DFT-PBEsol predicts that interstitial S in Ru (P63/mmc) (remark: not checked against measurements) has a relative formation energy of S (most stable site = 0) of 2.14 eV. DFT-r2SCAN gives S in an interstitial position in Ag (Fm-3m) (remark: not checked against measurements) a relative formation energy of S (most stable site = 0) of 1.38 eV. DFT-r2SCAN gives interstitial S in TiSi2 (Fddd) (with a the shortest axis and c the longest) (remark: not checked against measurements; a host atom left its site as it relaxed) a ΔE_f relative to the most stable S site (Ti-rich limit set by E_f = 0 for a native defect) of 3.72 eV, a ΔE_f relative to the most stable S site (Si-rich limit set by E_f = 0 for a native defect) of 1.89 eV and an E_f − E_f,min for S sites at mid-range chemical potentials of 2.80 eV. DFT-PBEsol predicts that interstitial S in Nb (Im-3m) (remark: not checked against measurements) has a relative formation energy of S (most stable site = 0) of 0.00 eV. DFT-r2SCAN gives a S-for-Si substitution in MoSi2 (I4/mmm) (remark: not checked against measurements) a ΔE_f relative to the most stable S site (Mo-rich limit set by E_f = 0 for a native defect) of 0.00 eV, a ΔE_f relative to the most stable S site (Si-rich limit set by E_f = 0 for a native defect) of 1.13 eV and an E_f − E_f,min for S sites at mid-range chemical potentials of 0.00 eV. DFT-PBEsol predicts that a S-for-Ni substitution in NiSi (Pnma) (remark: not checked against measurements) has a ΔE_f relative to the most stable S site (Ni-rich limit set by E_f = 0 for a native defect) of 3.62 eV, a ΔE_f relative to the most stable S site (Si-rich limit set by E_f = 0 for a native defect) of 0.00 eV and an E_f − E_f,min for S sites at mid-range chemical potentials of 1.56 eV. RPBE gives S in an interstitial position in RuAl (Pm-3m) (remark: not checked against measurements; may not be converged with the cell's size) a ΔE_f relative to the most stable S site (Ru-rich limit set by E_f = 0 for a native defect) of 2.71 eV, a ΔE_f relative to the most stable S site (Al-rich limit set by E_f = 0 for a native defect) of 1.71 eV and an E_f − E_f,min for S sites at mid-range chemical potentials of 2.19 eV. DFT-PBEsol predicts that a S substitutional in Ir (Fm-3m) (remark: not checked against measurements) has a relative formation energy of S (most stable site = 0) of 0.00 eV. DFT-r2SCAN predicts that S in an interstitial position in CuAl2 (I4/mcm) (remark: not checked against measurements) has a ΔE_f relative to the most stable S site (Cu-rich limit set by E_f = 0 for a native defect) of 0.27 eV, a ΔE_f relative to the most stable S site (Al-rich limit set by E_f = 0 for a native defect) of 0.00 eV and an E_f − E_f,min for S sites at mid-range chemical potentials of 0.05 eV. DFT-PBEsol gives S in an interstitial position in NiAl (Pm-3m) (remark: not checked against measurements; may not be converged with the cell's size) a ΔE_f relative to the most stable S site (Ni-rich limit set by E_f = 0 for a native defect) of 2.69 eV, a ΔE_f relative to the most stable S site (Al-rich limit set by E_f = 0 for a native defect) of 2.56 eV and an E_f − E_f,min for S sites at mid-range chemical potentials of 2.19 eV. RPBE predicts that S in an interstitial position in W (Im-3m) (remark: not checked against measurements; may not be converged with the cell's size) has a relative formation energy of S (most stable site = 0) of 3.25 eV. DFT-r2SCAN predicts that interstitial S in CoSi2 (Fm-3m) (remark: not checked against measurements) has a ΔE_f relative to the most stable S site (Co-rich limit set by E_f = 0 for a native defect) of 3.21 eV, a ΔE_f relative to the most stable S site (Si-rich limit set by E_f = 0 for a native defect) of 3.44 eV and an E_f − E_f,min for S sites at mid-range chemical potentials of 2.98 eV. DFT-r2SCAN gives S in an interstitial position in Au (Fm-3m) (remark: not checked against measurements; may not be converged with the cell's size) a relative formation energy of S (most stable site = 0) of 1.01 eV. RPBE gives S in an interstitial position in Mo (Im-3m) (remark: not checked against measurements; may not be converged with the cell's size) a relative formation energy of S (most stable site = 0) of 2.40 eV.